Computed values

When Ga2CaP2 (No. 166) is calculated with DFT-HSE06, the computed Eg (direct) is 1.39 eV, the theoretical density is 3.80 g/cm³ and the energy above the lowest-energy combination of other phases is -28 meV per atom. When Ga2CaP2 (hexagonal, P63/mmc) is measured, the density is 3.853 g/cm³ (single crystal, 200 K, X-ray density).